When tetragonal CeMg4NdSi4 (I4/mmm) is calculated with PBEsol+SOC, the mean density of states in a window of roughly ±0.2 eV centred on EF is 1.352 states/eV per atom, the largest on-site spin moment is 3.034 μ_B and the magnitude of the largest atomic orbital magnetic moment is 2.083 μ_B.

We ran r2SCAN on hexagonal Cu6PtRh (P-6m2) and found that its mean density of states in a window of roughly ±0.2 eV centred on EF is 0.527 states/eV per atom, its arithmetic mean of the Voigt and Reuss shear moduli is 42.45 GPa, its Hill Young's modulus EH is 118.4 GPa, its C11 is 247.2 GPa, its C12 is 186.4 GPa and its C13 is 128.5 GPa.

When hexagonal CaRh5 (P6/mmm) is calculated with r2SCAN, the mean density of states in a window of roughly ±0.2 eV centred on EF is 1.335 states/eV per atom.

We ran WC on rhombohedral Co (R-3m) and found that its mean density of states in a window of roughly ±0.2 eV centred on EF is 0.928 states/eV per atom, its mean magnitude of the group velocity on the Fermi surface is 3.398 10⁵ m/s, its spin polarization around the Fermi energy is -67.65 % and its largest on-site spin moment is 1.703 μ_B. Experiment gives Co (P63/mmc) an ordered moment of 1.72 μB (for Co, 0 K, neutron diffraction).

When trigonal Hf3SSeTe4 (P3m1) (at a pressure of 6 GPa) is calculated with r2SCAN+D3(BJ), the mean density of states in a window of roughly ±0.2 eV centred on EF is 0.213 states/eV per atom.

When tetragonal HfMoSi4Ta4 (P4/m) is calculated with r2SCAN, the mean density of states in a window of roughly ±0.2 eV centred on EF is 0.553 states/eV per atom.

We ran BEEF-vdW on tetragonal AuPt3Zn4 (P4/mmm) and found that its mean density of states in a window of roughly ±0.2 eV centred on EF is 0.247 states/eV per atom.

We ran PBEsol on monoclinic Br6In2Nb (C2/m) and found that its mean density of states in a window of roughly ±0.2 eV centred on EF is 0.914 states/eV per atom.

We ran LAK on cubic perovskite BaBiO3 (at a pressure of 4 GPa) and found that its mean density of states in a window of roughly ±0.2 eV centred on EF is 0.149 states/eV per atom.

We ran r2SCAN on rhombohedral CaIrRh3Sr (R3m) and found that its mean density of states in a window of roughly ±0.2 eV centred on EF is 0.960 states/eV per atom.

When orthorhombic NiPt4RuSi4 (Amm2) (under uniaxial strain of +0.5% in the [100] direction) is calculated with PBEsol, the mean density of states in a window of roughly ±0.2 eV centred on EF is 0.471 states/eV per atom, the energy relative to the unstrained structure is 0.205 meV per atom and the uniaxial tensile stress (negative in compression) is 0.958 GPa.

When rock salt HgO is calculated with AM05, the mean density of states in a window of roughly ±0.2 eV centred on EF is 0.392 states/eV per atom and the mean magnitude of the group velocity on the Fermi surface is 3.272 10⁵ m/s.

When rhombohedral HfN2Zr (R-3m) is calculated with vdW-DF2, the mean density of states in a window of roughly ±0.2 eV centred on EF is 0.319 states/eV per atom and the mean magnitude of the group velocity on the Fermi surface is 8.166 10⁵ m/s.

When trigonal Cl6Re (P-31m) ((0001) biaxial strain, ε∥ = +2%, ε⊥ = 0) is calculated with LDA, the mean density of states in a window of roughly ±0.2 eV centred on EF is 0.826 states/eV per atom, the spin polarization around the Fermi energy is 12.97 % and the largest on-site spin moment is 0.250 μ_B.

We ran OFR2 on cubic Ag2MnSn (Fm-3m) and found that its mean density of states in a window of roughly ±0.2 eV centred on EF is 0.293 states/eV per atom, its mean magnitude of the group velocity on the Fermi surface is 7.893 10⁵ m/s, its spin polarization around the Fermi energy is -30.76 % and its largest on-site spin moment is 4.013 μ_B.

We ran SCAN on cubic LaPd4Zn (F-43m) and found that its mean density of states in a window of roughly ±0.2 eV centred on EF is 0.382 states/eV per atom.

When monoclinic Ca2InIrO6 (C2/m) is calculated with OFR2, the mean density of states in a window of roughly ±0.2 eV centred on EF is 0.452 states/eV per atom, the spin polarization around the Fermi energy is -82.39 % and the largest on-site spin moment is 1.066 μ_B.

When hexagonal C2TaTi2 (P63/mmc) is calculated with PBEsol, the mean density of states in a window of roughly ±0.2 eV centred on EF is 0.631 states/eV per atom.